Simulation summary

## gaseous carbonyl sulfide (COS), S atom (bonded to C), isolated gas-phase molecule
all-electron r2SCAN ΔSCF on r2SCAN+rVV10 geometries results
S 2p3/2 CLS relative to S coordinated to 2 H in an isolated H2S molecule: 0.47 eV

## unpassivated Ge(100) p(2×2) surface with buckled dimers, reaction TiCl3* → TiCl2* + Cl* (further dissociation; following TiCl4 → TiCl3* + Cl*; the grafted Ti is bonded to two Ge of the surface), A = 1.28 nm² per surface cell
r2SCAN+rVV10 results
change in activation barrier due to zero-point energy: -0.01 eV

## P42/nmc-phase ZrO2 whose cation sites are 18.8% Ho and whose O sites are 4.69% vacant, the vacancies compensating the dopant, zero pressure, one Zr26Ho6O61 SQS
PBEsol results
remark: not checked against measurements; nearer to cubic than to tetragonal
shortest lattice parameter of the pseudocubic cell: 5.125 Å
middle pseudocubic lattice parameter: 5.129 Å
largest pseudocubic lattice parameter: 5.131 Å

## decomposition step of surface-bound cyclic CH(SiI)CHCHCHCH to cyclic CH(Si)CHCHCHCH plus adsorbed I on Co/Si-terminated CoSi2(110)
harmonic transition-state theory on optB88-vdW//rev-vdW-DF2 results
remark: the same calculation in rev-vdW-DF2 missed its lab check on barriers
log10 k_fwd (s⁻¹) at 200 °C: 12.5
log10 k_fwd (s⁻¹) at 300 °C: 12.8
log10 k_fwd (s⁻¹) at 400 °C: 13.1
log10 of the reverse reaction rate per site in s⁻¹ at unit coverages and 300 °C: 8.8

## cubic In2O3, gallium-carbon pair (Ga_{In}–C_{O}), charge +3, spin 1/2, on the In site with 6 O at a mean 2.19 Å, about C1 symmetry, nucleus: In with 5 O at 2.09 to 2.20 Å, with the most spin
PBEsol on HSE06 geometries results
remark: probably depends on the cell's size; the isotropic part lacks core polarization
isotropic hyperfine coupling constant a_iso for ¹¹⁵In: 502 MHz
axial component of the ¹¹⁵In hyperfine tensor, (A∥ − a_iso)/2: 5.62 MHz

## the gas-phase abstraction Ni(dmap)2 + CH3 → Ni(CH3N(CH3)CH2C(CH3)O)(dmap) + CH4, dmap: 1-dimethylamino-2-propoxide
ωB97X-D3(BJ) results
Hirshfeld stockholder charge on the first product's nickel atom: -0.02 e
newly formed C–H bond distance in product 2: 1.10 Å
Mayer bond order of the second product's new carbon–hydrogen bond: 1.00
net charge on C in the second product from Hirshfeld population analysis: -0.17 e

## cubic Mo3Si (space group Pm-3n), substitutional copper impurity at the silicon site (Cu_{Si}), Δμi ≤ 0 and vacancy E_f ≥ 0 as the only bounds on the rich limits, no limits from other compounds
optB86b-vdW on r2SCAN geometries results
remark: not checked against measurements
Cu impurity formation energy in the Mo-rich limit, referenced to bulk Cu: 0.17 eV
Cu impurity formation energy in the Si-rich limit, referenced to bulk Cu: 1.40 eV

## diamond cubic Si (space group Fd-3m), Zn on Si's site next to interstitial Cr, charge 0, spin 2, about Cs symmetry, nucleus: Cr with 1 Zn at 2.45 Å and 9 Si at 2.54 to 2.84 Å, part of the defect and with the most spin
HSE06 results
remark: not checked against measurements
chromium-53 nuclear quadrupole coupling constant (NQCC): 15.3 MHz
electric field gradient asymmetry parameter: 0.65

## orthorhombic Si2CN4 (space group Aea2), substitutional strontium impurity at the silicon site (Sr_{Si})
DD-RSH-CAM results
ZPL energy for electron capture by the -1 charge state: 4.55 eV
Franck–Condon relaxation energy on electron trapping by the -1 charge state: 1.25 eV
average phonon energy for electron capture in charge state -1: 100 meV
configuration-coordinate crossing-point barrier for electron capture by the -1 charge state: 2.19 eV
emission peak energy for radiative electron capture in charge state -1: 3.30 eV
FWHM at 300 K of the luminescence from electron capture by a centre of charge -1: 0.85 eV

## In-Ga-Zn oxide (amorphous, 2:1:2 metal atomic ratio), O atom (bonded to 3 In and 1 Ga; 3.29 Å from the defect) at interstitial H (charge +1; as a hydroxyl; nearest metals Zn at 2.5 Å, Ga at 2.5 Å, Zn at 2.5 Å, In at 2.7 Å and In at 2.7 Å)
r2SCAN results
remark: not checked against measurements; a learned potential made the glass; includes a lasting rearrangement of the glass; without the cell's charged background, about 0.2 eV higher per unit of positive charge; with the core hole its sign may differ
initial-state oxygen 1s core-electron binding energy minus its mean value in the film without defects: -0.01 eV
initial-state contribution to the O 1s binding energy shift, referenced to the same atom with no defect present: 0.19 eV

## complex of Co_Mo and a nearby H adatom in unsupported monolayer 2H-MoS2
rev-vdW-DF2 results
remark: not checked against measurements
formation energy when neutral (from hcp Co, H2 gas and bcc Mo): 3.54 eV

## orthorhombic Hf0.5Zr0.5O2 slab between the (111) surfaces of two TiN electrodes, with a further 5.6 O atoms per square nanometre, interstitial O (1.5 Å into the orthorhombic Hf0.5Zr0.5O2 from the electrode's outer plane that the polarization points away from; nearest its centre are O at 0.0 Å, Ti at 2.0 Å and Zr at 2.2 Å) in a stack
PBEsol on r2SCAN geometries results
remark: atoms' shifts narrowly missed their lab check; one small model of the interface; the oxide has a head-to-head domain wall; includes a wider rearrangement of the stack; atoms move off their sites
initial-state Ti 2p XPS shift produced by the defect at a single atomic site 2.0 Å from its center: -0.01 eV
initial-state Zr 3d XPS shift produced by the defect at a single atomic site 2.2 Å from its center: -0.18 eV
initial-state Ti 2p XPS shift produced by the defect at a single atomic site 2.2 Å from its center: 0.07 eV
initial-state Zr 3d XPS shift produced by the defect at a single atomic site 2.3 Å from its center: -0.41 eV
initial-state contribution to the defect-induced O 1s binding-energy shift ΔEB of an individual atom 2.5 Å from the defect center (algebraically lower of 2 distinct shifts at that distance): -1.06 eV
change in O 1s binding energy on introducing the defect (initial-state model, single atom, higher in value of 2 kinds of site 2.5 Å from the defect centre): -0.21 eV